Calculated properties

Aluminum-site silicon next to a nitrogen vacancy defect in wurtzite AlN in P63mc (charge -3, spin 1/2, about Cs symmetry, nucleus: N with 3 Al at 1.80 to 1.82 Å, 2.66 Å from the atom with the most spin, mean of 2 alike) was studied in DFT-HSE06 (remark: the sign means little, as η is near 1), where its e²Qq/h (¹⁴N) equals 0.24 MHz and its EFG asymmetry parameter η equals 0.98.